DFT results

rhombohedral Bi$_2$Te$_3$, boron at an interstitial site (B$_\text{i}$); r2SCAN+rVV10 with HSE06 band edges + a hydrogenic model with r2SCAN's band mass (remark: a lower state may be missing; spin-orbit coupling matters here, and is left out; this method missed its lab check); transition level above valence band (+1/0) 0.84 eV; transition level below conduction band (+1/0) 0.00 eV
wurtzite ZnO, nickel on the zinc site (Ni$_\text{Zn}$), in its lowest form at each charge; HSE (remark: not checked against measurements); transition level above valence band (+1/0) 1.03 eV; pressure coefficient of the transition level's height above the valence band (+1/0) -2 meV/GPa; pressure coefficient of the transition level's depth below the conduction band (+1/0) 19 meV/GPa; vs experimental value: ZnO (P63mc): defect level below the conduction band = 0.036 eV (single crystal, for Ni, donor, Ni 7.0e17 cm-3, Hall effect vs temperature)
low quartz (SiO$_2$), rhenium on the silicon site (Re$_\text{Si}$), in its lowest form at each charge; r²SCAN (remark: not checked against measurements); transition level above valence band (+1/0) 3.08 eV; pressure coefficient of the transition level's height above the valence band (+1/0) 46 meV/GPa; pressure coefficient of the transition level's depth below the conduction band (+1/0) 47 meV/GPa
zinc-blende GaAs (space group F-43m), O on As's site; HSE (remark: spin-orbit coupling matters here, and is left out; this method missed its lab check); transition level above valence band (+1/-1) 0.96 eV; transition level below conduction band (+1/-1) 0.39 eV
orthorhombic Sb$_2$Se$_3$ (space group Pnma), hydrogen on the selenium site (H$_\text{Se}$), on the 4c site with 3 Sb neighbours at a mean 2.87 Å; DD-RSH-CAM (remark: this method missed its lab check); transition level above valence band (+1/-1) 1.02 eV; transition level below conduction band (+1/-1) 0.38 eV
monoclinic HfO2 (space group P21/c), C on O's site next to interstitial H, on the O site with 3 Hf neighbours at a mean 2.08 Å, net spin 1 μB at charge +2 and 0 μB at charge +1; r²SCAN (remark: it has rearranged away from the named sites; one charge is never the lowest (negative U); this method missed its lab check); transition level above valence band (+2/+1) 1.74 eV; transition level below conduction band (+2/+1) 2.85 eV
hexagonal La2O3 (space group P-3m1), Sr on La's site; HSE (remark: r2SCAN misplaces the host's 4f levels; the host's gap may be too narrow; not checked against measurements); transition level above valence band (+1/-1) 1.02 eV; transition level below conduction band (+1/-1) 4.26 eV
ScAl7N8 (space group Cm), Ag on Sc's site, an ordered alloy; DD-RSH-CAM (remark: less sure for a partly filled d or f shell); transition level above valence band (+1/0) 1.90 eV; transition level below conduction band (+1/0) 4.11 eV; transition level above valence band (0/-1) 2.48 eV; transition level below conduction band (0/-1) 3.53 eV; transition level above valence band (-1/-2) 3.09 eV; transition level below conduction band (-1/-2) 2.93 eV
diamond (C), substitutional fluorine (F$_\text{C}$), in its lowest form at each charge; HSE; transition level above valence band (+1/0) 1.25 eV; pressure coefficient of the transition level's height above the valence band (+1/0) 5 meV/GPa; pressure coefficient of the transition level's depth below the conduction band (+1/0) 1 meV/GPa
α-quartz GeO$_2$ (space group P3$_1$21), iron on the germanium site (Fe$_\text{Ge}$); r2SCAN with HSE06 band edges (remark: less sure for a partly filled d or f shell; the host's gap may be too narrow; this method missed its lab check); transition level above valence band (+1/0) 1.67 eV; transition level below conduction band (+1/0) 3.81 eV; transition level above valence band (0/-1) 2.92 eV; transition level below conduction band (0/-1) 2.57 eV
monoclinic ZrO2 (space group P21/c), C on O's site, on the 4e site with 3 Zr + 1 O neighbours at a mean 2.21 Å; HSE (remark: an unsure finite-size correction; the host's gap may be too narrow); transition level above valence band (+6/+4) 2.61 eV; transition level below conduction band (+6/+4) 2.66 eV
amorphous InGaZnO$_4$ containing an O_i defect, at a site where it rests at charge 0 as a peroxide ion, with O bonded to Ga at 1.86 Å, Ga at 2.25 Å, and O bonded to Zn at 1.92 Å; r²SCAN (remark: a learned potential made the glass; not checked against measurements, and a related check on crystals missed; one site in one model; includes a lasting rearrangement of the glass); transition level above valence band (0/-2) 0.28 eV